DFT results

compound & space group & system & method & remark & result \\
\hline
Cd3Hg3S4Se2 & P3m1 & - & HSE06 & - & calculated bandgap energy 0.58 eV \\
BaSc2La & P4/mmm & - & HSE06 & - & calculated bandgap energy 0.00 eV \\
ordered In₀.₄Al₀.₆N & #166 & 7.5 GPa & r²SCAN & - & lowest optical-branch frequency at the BZ center (negative for an imaginary mode) 96.68 cm^-1; lattice thermal conductivity (κxx + κyy + κzz)/3 at room temperature 16.43 W/m·K; phonon thermal conductivity perpendicular to the c-axis at room temperature 18.28 W/m·K; lattice thermal conductivity κL along c at room temperature 12.72 W/m·K; average κL at room temperature (isotopically pure) 16.45 W/m·K \\
CaN₆ & #70 & - & PBEsol & without LO-TO splitting & ω_max(Γ) 2175 cm^-1 \\
Mg₃HfTi₂N₆ & #12 & - & PBEsol & - & transverse acoustic velocity vT in polycrystalline form 5.109 km s⁻¹; θD from elastic constants 775.1 K \\
Zr₃InB & #221 & - & PBEsol & - & lowest optical-branch frequency at the BZ center (negative for an imaginary mode) 122.0 cm^-1; electronic mean free path ℓ at room temperature 2.366 nm \\
Mn4Co4BiSb3 & P-43m & - & r²SCAN & doubtful & DOS within ~0.4 eV of EF 0.608 states/eV per atom; spin polarization near EF 55.99 %; isotropic shear modulus μ (Hill approximation) 57.34 GPa; aggregate Young's modulus Y (VRH) 143.5 GPa; single-crystal elastic constant C11 172.6 GPa; single-crystal elastic constant C12 57.69 GPa \\
NbMoCN & #160 & - & PET-OMat-S (machine-learned potential) & - & isotropic shear modulus μ (Hill approximation) 109.9 GPa; aggregate Young's modulus Y (VRH) 288.2 GPa; single-crystal elastic constant C11 416.5 GPa; single-crystal elastic constant C12 194.2 GPa; single-crystal elastic constant C13 171.8 GPa; single-crystal elastic constant C33 379.4 GPa \\
La6Al2NO & Fm-3m & - & PBEsol & - & isotropic shear modulus μ (Hill approximation) 42.82 GPa; aggregate Young's modulus Y (VRH) 107.3 GPa; single-crystal elastic constant C11 141.7 GPa; single-crystal elastic constant C12 37.97 GPa; single-crystal elastic constant C44 37.68 GPa; Poisson's ratio νH in the Hill approximation 0.253 \\
CaInGe & #12 & in the unit cell of SrInGe & HSE06 & - & calculated bandgap energy 0.00 eV \\
SiSSe & #9 & - & HSE06 & - & highest Gamma-point phonon wavenumber of the calculated cell 531.5 cm^-1 \\
WTiSi₂ & #11 & - & r2SCAN+SOC & - & enthalpy of formation -0.38 eV per atom \\
FeGa2Si & P63/mmc & on the lattice of FeAl2Si & PBEsol & - & DOS within ~0.2 eV of EF 0.383 states/eV per atom \\
CuGa₂AsSeS & #20 & - & PBEsol & - & enthalpy of formation -0.44 eV per atom \\
Y2ZnNi3 & R-3m & - & vdW-DF-C09 & - & calculated bandgap energy 0.00 eV \\
MgAu₂O₄ & #88 & - & HISS+SOC & - & average volume per atom 11.8 Å3/atom \\
AgLa₂C₃O₉F & #187 & - & r²SCAN & doubtful: two programs disagree under PBEsol & CBM effective mass 0.82 mₑ \\
GaBr₂I & #2 & 6 GPa & r2SCAN+D3(BJ) & - & lowest optical-branch frequency at the BZ center (negative for an imaginary mode) 45.92 cm^-1 \\
IrPtAg₂Cu₆ & #6 & - & HSE06 & - & average volume per atom 13.8 Å3/atom \\
Rb₆OTe₂ & #164 & - & PBEsol+D4 & doubtful & mh* (harmonic average over directions) 1.223 mₑ \\
BaSr₂Mn₂O₈ & #160 & - & PBEsol & - & average volume per atom 14.1 Å3/atom \\
ordered SnS₀.₄Se₀.₄Te₀.₂ & #160 & +2.4% biaxial strain in (10-10), no Poisson relaxation & PET-OMat-S (machine-learned potential) & - & lowest optical-branch frequency at the BZ center (negative for an imaginary mode) 24.79 cm^-1 \\
RbK2ScBr6 & R3 & - & PBEsol & - & enthalpy of formation -1.88 eV per atom \\
ordered TiSi₀.₅Ge₀.₅ & #6 & - & r²SCAN & - & DOS within ~0.4 eV of EF 0.458 states/eV per atom; highest Gamma-point phonon wavenumber of the calculated cell 411.3 cm^-1; ΔH_mix relative to TiSi (Cmcm) and TiGe (Cmcm) 12.71 meV atom⁻¹ \\